| formula | system | theory | remark | log10 of the surface reaction rate constant relative to the adsorbed state, k in s⁻¹, T = 250 °C |
|---|---|---|---|---|
| a-SiO<sub>2</sub> with an OH site density of 4.1 sites/nm² | reaction Ru(dmbd)(CO)3 → Ru(dmbd)(CO)2* + CO (Ru(dmbd)(CO)3 = tricarbonyl(2,3-dimethylbutadiene)ruthenium) at a full inhibitor layer of acetic acid (bound by AcOH + OH* → C2H3O2* + H2O; 3.4 per nm²), less one molecule per cell,, 1.45 nm² cell, gas at 10 Pa | transition-state theory on rev-vdW-DF2//r2SCAN+rVV10 | not checked against measurements; one patch of a glass that a learned potential made; the slab has a lower form; with estimated vibrations | -4.0 |